stishovite (silica) (No. 136), (001) surface, 6.7-Å-thick slab by PBEsol → mean nearest-neighbor separation 1.706 Å, slab thickness between the outermost nuclei 5.604 Å, separation of the closest pair of atoms 1.660 Å
TiGaSb (No. 43) by PBEsol → volume 18 Å^3/atom